crystal; case; functional; remark; result
Au on Mo's site in free-standing monolayer 2H-MoSe2; -; HSE06; "a lower bound, as the guest's own compounds aren't counted; not checked against measurements"; "energy of formation when neutral, molybdenum-rich, taking gold from its fcc crystal 5.99 eV; energy of formation when neutral, selenium-rich, taking gold from its fcc crystal 3.68 eV"
polar Pca2₁ orthorhombic HfO2; ε_biax = -2%, (101) film, monodomain, axes: 1 long, 3 along P (P = 0 in fluorite); PBEsol; not checked against measurements; piezoelectric modulus d33,f of a laterally clamped film along the surface normal -4.99 pm/V
hydroxyl-covered monoclinic ZrO2(-111) with a bridging OH density of 4.5 × 10¹⁴ cm⁻²; "C atom (in C9H24HfN3; bonded to 3 H and N; one of 3 alike) of the adsorbed product of the step O-H* + Hf(NEtMe)4 → O-Hf(NEtMe)3* + HNEtMe, surface coverage 0.75 nm⁻²"; r2SCAN on r2SCAN+rVV10 geometries; the product may have lower forms; "ground-state QTAIM charge of C 0.38 e; Bader charge of C with the core hole (hole charge included) -0.74 e; Bader electrons gained by the adsorbate upon core-hole creation (overestimates the charge transfer) 0.18; range (max − min) of C 1s shifts over like atoms in the initial-state approximation 0.16 eV"
one CO2 molecule on free-standing monolayer h-BN with a triangular nine-atom hole (six B and three N) whose 9 rim atoms each carry one H; at the top of the permeation barrier; r2SCAN+rVV10; within the noise; "guest harmonic frequency ω (5th highest mode, fixed sheet) 95 cm^-1; guest harmonic frequency ω (6th highest mode, fixed sheet) 73 cm^-1; guest harmonic frequency ω (7th highest mode, fixed sheet) 58 cm^-1; guest harmonic frequency ω (8th highest mode, fixed sheet) 5 cm^-1; wavenumber of the imaginary mode along the path with the sheet atoms held in place 70 cm^-1"
2×1-reconstructed Si(100) with both atoms of each dimer terminated by one H apiece; "reaction Si-H* + MoCl5 → Si-MoCl4* + HCl at a full inhibitor layer of butylphosphonic acid (bound by BuPO3H2 + H* → PC4H10O3* + H2; 5.1 per nm²), 1.18 nm² periodic slab, gas held at 10 Pa"; transition-state theory on HSE06-D3(BJ)//r2SCAN+rVV10; "not checked against measurements; a surface atom is drawn up, over an unknown barrier; from a constrained structure, not a true saddle; its electronic state is in doubt; other bonds change too; with estimated vibrations"; log10 of the first-order rate constant for reaction of the adsorbed species, in s⁻¹, at 400 °C -16.4
gas-phase reaction Nb(OEt)5 + HF → NbF(OEt)4 + EtOH; -; PBE0-D3(BJ); "not checked against measurements; the reactants first form a complex; a lower saddle may have been missed; the barrier from the reactants' complex may be much higher"; "Δ‡H (one step, 298 K, from separated reactants) -34.4 kJ mol⁻¹; single-step activation entropy from isolated reactants at T = 298 K, p = 1 bar -159 J/(mol K)"
wurtzite GaN with Sr on 4.17% of the cation sites and Zr on 4.17% of the cation sites; stress-free, one quasi-random Ga44Sr2Zr2N48 cell; HSE06; not checked against measurements; "unit-cell parameter a 3.236 Å; c lattice parameter 5.221 Å"
Al2O3/GaN(0001) interface; "N atom (bonded to 3 Ga at 1.91 to 2.00 Å and 1 Al at 1.92 Å; 2.4 Å from the defect's centre; 0.7 Å into the GaN from the interface at the N face (000-1) of GaN) at interstitial H (charge -1; 2.2 Å into the GaN from the interface at the N face (000-1) of GaN) in a stack"; r2SCAN ΔSCF on HSE06 geometries; "atoms' shifts narrowly missed their lab check; one small model of the interface; the glass has partly ordered"; shift in the nitrogen 1s core-electron binding energy from its mean inside the pristine GaN -0.83 eV
bare W(110); reaction H2 → H* + H*, 1.13 nm² cell; rev-vdW-DF2//r2SCAN+rVV10; "r2SCAN+rVV10 missed its lab check on barriers; the adsorbed molecule has a nearly broken bond"; barrier height measured from the adsorbed state 0.04 eV
a Ge vacancy near the interface of pseudomorphic Si0.75Ge0.25 on Si(001); 4.9 Å into the Si0.75Ge0.25 from interface 1, at a site bonded to 1 Ge + 3 Si; HSE06; one site in one model; "spin-only total magnetic moment of the supercell, charge state -1 1 Bohr magnetons; closest Si–Si distance across the vacancy at charge -1 2.81 Å; largest Hirshfeld-projected spin on any one atom, an Si atom, charge state -1 0.28 Bohr magnetons"
[TeOF2(OH)3]- (solvent: water); octahedral coordination, spin singlet; ωB97M-V/SMD//B3LYP-D4 with no outer waters; -; "IAO charge on Te 2.86 e; ⟨q_IAO⟩ of the F ligands -0.65 e; mean IAO partial charge on the OH ligands -0.48 e; IAO charge on the oxo ligand -1.11 e; q_IAO(most positive H) 0.416 e"
an extra Rh atom in amorphous Si3N4; mean over cells' lowest sites; PBEsol on r2SCAN geometries; "not checked against measurements; a learned potential made the glass; the guest binds to a flaw of the glass in some cells; inside a band"; transition level ε(2+/+) measured from the VBM -0.04 eV